Calculations on an O atom (bonded to 2 In and 1 Ga at 1.82 to 2.22 Å) in underdense amorphous InGaZnO4 of density 4.75 g/cm³ (undefected host, quenched structure no. 4) with r²SCAN with semicore states (remark: such values missed their lab check; a learned potential made the glass; the sign means little, as η is near 1) yield a ¹⁷O NMR quadrupolar coupling parameter C_Q of 3.38 MHz.